Formula & Space group & System & Functional & Remark & Result \\
\hline
Sn$_{2}$Te$_{3}$ & R$\bar{3}$m & - & optB88-vdW & - & volume 32.6 Å³ per atom \\
In3Al2As3Sb2 & R3m & - & TASK & - & hole mass (harmonic mean over directions) 0.163 m_e \\
CaYPt$_{2}$ & P4/mmm & +1.5% [001] uniaxial strain, lateral dimensions fixed & LDA & without LO-TO splitting & highest zone-center phonon 239 cm⁻¹ \\
Bi$_{4}$Sb$_{2}$S$_{3}$ & P$\bar{3}$m1 & (0001) in-plane biaxial strain of +0.75% & r²SCAN+D3(BJ) & - & lowest optical phonon at the zone centre (negative if imaginary) -59.75 cm⁻¹ \\
Hf$_{3}$TaN & Pm$\bar{3}$m & - & GGA-PBEsol & - & bulk modulus 181 GPa \\
W$_{2}$S & P4/nmm & - & M06-SX & - & density of states within about 0.2 eV of the Fermi level 0.354 states/eV per atom \\
Ta$_{4}$MoPd & P4/mmm & - & r²SCAN & - & density of states within about 0.2 eV of the Fermi level 0.859 states/eV per atom; Drude plasma energy (mean over directions) 4.763 eV; Drude plasma energy (in the basal plane) 5.014 eV; Drude plasma energy (along c) 4.214 eV; resistivity times mean free path, ρλ (mean over directions) 10.20 10⁻¹⁶ Ω m²; resistivity times mean free path, ρλ (in the basal plane) 9.538 10⁻¹⁶ Ω m² \\
Hf$_{2}$TiSe$_{6}$ & R$\bar{3}$ & - & HSE03 & - & theoretical band gap 0.56 eV \\
SrLa2HfO6 & R-3 & - & LDA & - & theoretical smallest direct gap 4.132 eV \\
CdAl$_{4}$As$_{4}$Se & R3m & - & HSE & doubtful: it includes the strain energy of another functional's geometry & formation energy -0.64 eV per atom \\
Hg4STeSe2 & Cm & - & LDA & doubtful: it includes the strain energy of another functional's geometry & formation energy -0.15 eV per atom \\
Pt3Ag2Cu & P-3m1 & +2% uniaxial strain along [11-20] & LDA & - & theoretical band gap 0.00 eV \\